freestanding ZrO<sub>2</sub> membrane with (111) faces and 6 cation layers, derived from the polar oIII polymorph (Pca2_1), polarization along c, 1×2 surface cell, positive and negative polar surfaces bearing 2 OH⁻ and 2 H⁺ respectively, Y-doped (2 on Zr sites, with 1 O vacancy, per 92 Å² cell), dopants in the surface cation layer on the negative side by LDA on r²SCAN+rVV10 geometries (remark: not checked against measurements; includes a lasting rearrangement of the host) -> solution energy E<sub>sol</sub> with respect to C-type Y<sub>2</sub>O<sub>3</sub> and monoclinic ZrO<sub>2</sub> -0.589 eV per Y
InP in No. 216, ordered Al-for-In substitution (1 per 8 In sites), cell formula In<sub>7</sub>AlP<sub>8</sub>, SG F-43m, charge 0, tensile axis [111], other σ<sub>ij</sub> = 0 by PBEsol -> true tensile stress at 15% strain 12.7 GPa, true tensile stress at 17.5% strain 12.9 GPa, true tensile stress at 18.8% strain 12.8 GPa, true tensile stress at 20% strain 12.3 GPa
one Cs atom on free-standing monolayer 1H-MoS2 with Re in place of one Mo by HSE06+rVV10 on r²SCAN+rVV10 geometries (remark: the same calculation in r2SCAN+rVV10 missed its lab check) -> depth of the deepest binding site below the free-atom energy (positive if bound) 2.21 eV, E<sub>TS</sub> − E<sub>free</sub> atom for penetration through the sheet 10.46 eV, energy of the lowest-energy site referenced to the adatom on the pristine sheet -0.03 eV, ΔE<sub>TS</sub> for passing through the sheet (ref. adatom on pristine sheet) 12.64 eV
post-reaction complex of the gas-phase protolysis InCl<sub>3</sub> + HBr → InBrCl<sub>2</sub> + HCl, 2S+1 = 1 by ωB97X-D3(BJ) -> entropy with respect to the infinitely separated reactants (298 K, 1 bar) -113.5 J/(mol K), Hirshfeld fragment charge (first reactant) 0.06 e
Si0.5Ge0.5(100)-(2×1), with one H on each dimer atom, etch step (*Ge)(*Si)(*SiH)GeH + F2(g) → (*Si)(*SiH)GeHF + *GeF (F2 breaking the Ge-Ge back bond), at the Ge that starts bonded to H at 1.54, Si at 2.40, Si at 2.46 and Ge at 2.44 Å, whose 2.44 Å bond breaks, 1.22 nm² cell by r²SCAN+rVV10 (remark: its k-points omit Γ, so the gap may be too wide; one random arrangement of the alloy) -> HOMO level of the slab before the etch step (E<sub>vac</sub> = 0) -5.06 eV, vacuum-referenced lowest unoccupied eigenvalue of the slab prior to the step -3.38 eV, E<sub>HOMO</sub> of the reacted slab (E<sub>vac</sub> = 0, any gas product removed) -5.33 eV, E<sub>LUMO</sub> of the reacted slab (E<sub>vac</sub> = 0, any gas product removed) -3.52 eV
amorphous indium-gallium oxide (1:5 In:Ga), O atom (bonded to 1 In and 2 Ga at 1.81 to 2.31 Å), non-defective cell, melt-quench realization 6 by r2SCAN (remark: such values missed their lab check; a learned potential made the glass) -> ¹⁷O quadrupole coupling constant (C_Q) 4.90 MHz, EFG asymmetry parameter η 0.40
ALD surface step H<sub>2</sub>* + O* → OH* + H* on Ru(10-15) with 8.9 nm⁻² of preadsorbed O, slab area 1.35 × 10⁻¹⁴ cm² per cell by harmonic transition-state theory on optB88-vdW//rev-vdW-DF2 (remark: the same calculation in rev-vdW-DF2 missed its lab check on clean surfaces' barriers; the layer rearranges into a higher form than its reference, and a lower one may exist; the search may have missed a lower arrangement of the layer) -> log10 of the forward rate constant in site⁻¹ s⁻¹ at 200 °C and unit coverages 6.9, log10 of the forward rate constant in site⁻¹ s⁻¹ at 300 °C and unit coverages 7.8, log10 of the forward rate constant in site⁻¹ s⁻¹ at 400 °C and unit coverages 8.4
reaction Al(N(CH3)2)3Cl* → Al(N(CH3)2)3* + Cl* on Al/Cu-terminated θ-CuAl2(101) by harmonic transition-state theory on RPBE//rev-vdW-DF2 (remark: the surface itself rearranges) -> 200 °C forward rate constant, log10(k/s⁻¹) 8.3, 300 °C forward rate constant, log10(k/s⁻¹) 9.3, 400 °C forward rate constant, log10(k/s⁻¹) 10.0
Ir(cod)Cp adsorbed on Ir(211) precovered with 7.7 NH per nm², 1.82 nm² cell, cod: 1,5-cyclooctadiene by RPBE//rev-vdW-DF2 (remark: the same calculation in rev-vdW-DF2 missed its lab check on clean surfaces) -> formation energy (against Ir(cod)Cp(g)) 2.49 eV, adsorption energy difference from the bare surface (positive if weaker) 3.77 eV
Ba(OH)(H<sub>2</sub>O)<sub>6</sub>⁺ (aq), capped-trigonal-prismatic geometry, singlet state by B3LYP-D4/C-PCM with 12 explicit outer waters -> average Ba–O(hydroxide) bond length 2.663 Å, mean Ba–O(water) bond distance 2.838 Å, hydrogen-bond number N<sub>HB</sub> (donor: solute, acceptor: outer waters) 11, number of solute–outer water hydrogen bonds with the solute as acceptor 7
the aqueous conversion of [Ag(C3H3O4)(H2O)3] (tetrahedral, singlet, ligand bound by 1 carboxyl O, protonated at carboxyl O) to [Ag(C3H3O4)(H2O)] (linear, singlet, ligand bound by 1 carboxyl O, protonated at carboxyl O), balanced by liquid water; ligand, in any protonation state: malonate by ωB97M-V/SMD//B3LYP-D4 with 12 explicit outer waters and a learned potential's vibrations (remark: not checked against measurements; unsure by about 10 kJ/mol) -> standard free energy change ΔG° at 25 °C 23.0 kJ mol⁻¹
monoclinic ZrO<sub>2</sub>, lead dopant on a zirconium site (Pb<sub>Zr</sub>), charge -1, spin 1/2, about C1 symmetry, nucleus: O with 2 Zr at 2.03 to 2.06 Å and 1 Pb at 2.30 Å, 2.3 Å from the atom with the most spin by DD-PBE0 on HSE06 geometries (remark: this charge is never the stable one) -> isotropic hyperfine interaction with the oxygen-17 nucleus -20.6 MHz, ¹⁷O anisotropic hfi parameter (A∥ − a)/2 -9.88 MHz, net unpaired spin inside the atomic Voronoi polyhedron 0.061 electrons